Computed values

We ran MACE-MPA-0 (machine-learned potential) on MnCoPdNi (space group Pmmm) (+0.5% biaxial strain in the (001) plane) and found that its strain energy per atom is 0.399 meV per atom and its average in-plane stress (tensile positive) is 0.985 GPa. We ran PET-OMat-S (machine-learned potential) on RbCuAlN2 (space group P-4m2) (+0.5% biaxial strain in the (001) plane) and found that its strain energy per atom is 0.386 meV per atom and its average in-plane stress (tensile positive) is 0.722 GPa. When SnSi3 (space group P-4m2) (+1% biaxial strain in the (110) plane) is calculated with GFN1-xTB (tight binding), the strain energy per atom is 1.566 meV per atom and the average in-plane stress (tensile positive) is 1.032 GPa. When Hf2NbN3 (space group P-3m1) (+1.5% uniaxial strain along [0001]) is calculated with PBEsol (remark: doubtful), the strain energy per atom is 2.527 meV per atom. We ran rigid-ion Morse (force field) on A-neodymium oxide (+1% biaxial strain in the (0001) plane) and found that its strain energy per atom is 1.652 meV per atom and its average in-plane stress (tensile positive) is 1.647 GPa. We ran MACE-MPA-0 (machine-learned potential) on Sc2AlN3 (space group P-3m1) (+3% uniaxial strain along [1-100]) and found that its strain energy per atom is 9.561 meV per atom and its uniaxial stress (+ tensile, − compressive) is 9.493 GPa. When MgGa2GeN4 (space group Pmm2) (-2% biaxial strain in the (001) plane) is calculated with PBEsol, the strain energy per atom is 6.821 meV per atom and the average in-plane stress (tensile positive) is -4.728 GPa. We ran PET-OMat-S (machine-learned potential) on NiAl5 (space group C2/m) (+3% biaxial strain in the (001) plane) and found that its strain energy per atom is 7.658 meV per atom and its average in-plane stress (tensile positive) is 2.521 GPa. When Cs2CdZnO3 (space group Pc) (+2% biaxial strain in the (100) plane) is calculated with SevenNet-l3i5+D3(BJ) (machine-learned potential), the strain energy per atom is 4.766 meV per atom and the average in-plane stress (tensile positive) is 1.932 GPa. When VNbO4 (space group Cmmm) (+2% biaxial strain in the (100) plane, other dimensions held) is calculated with MACE-MPA-0 (machine-learned potential), the strain energy per atom is 11.71 meV per atom and the average in-plane stress (tensile positive) is 7.693 GPa. When AuScO2 (space group P63/mmc) (+3% biaxial strain in the (0001) plane, other dimensions held) is calculated with PET-OMat-S (machine-learned potential), the strain energy per atom is 18.96 meV per atom and the average in-plane stress (tensile positive) is 6.762 GPa. We ran PET-OMat-S (machine-learned potential) on HfTa4NbC6 (space group P3m1) (+1.2% uniaxial strain along [11-20]) and found that its strain energy per atom is 2.069 meV per atom and its uniaxial stress (+ tensile, − compressive) is 4.809 GPa.